DFT results

HSE06 with spin–orbit coupling gives the interface of ZnSe with Mg$_{0.8125}$Hg$_{0.1875}$S grown on GaAs(001) a conduction band offset ΔE$_c$ (positive if lower in ZnSe) of -0.226 eV, a valence band offset ΔE$_v$ (positive if lower in Mg0.8125Hg0.1875S) of 1.10 eV, a theoretical band gap E$_g$ of ZnSe of 2.32 eV and a theoretical band gap E$_g$ of Mg0.8125Hg0.1875S of 3.19 eV.

HSE06 with spin–orbit coupling predicts that the interface of Mg$_{0.875}$Hg$_{0.125}$S with GaAs grown on GaAs(110) (remark: this method failed a lab check: barrier for electrons) has a conduction band offset ΔE$_c$ (positive if lower in Mg0.875Hg0.125S) of -0.0261 eV.